DFT results

| formula | case | theory | remark | barrier to splitting adsorbed H2S in r2SCAN [eV] | transition-state energy for splitting H2S in r2SCAN [eV] | energy of H2S's fragments side by side in r2SCAN [eV] |
|---|---|---|---|---|---|---|
| Cu3Au-type Pd3Pb | (1 1 1)-oriented surface | r2SCAN | on (111), next to Pd | 0.30 | -0.42 | -1.00 |